Computed values

## an adatom of Au on free-standing monolayer WS2 (2H) under 2% biaxial tension
dielectric-dependent range-separated hybrid r2SCAN results
remark: a charge is only barely stable
most stable charge state for EF at midgap: 0.00 e
upper end of the range of stable charges: 1 e
lower limit of the stable charge-state range: -1 e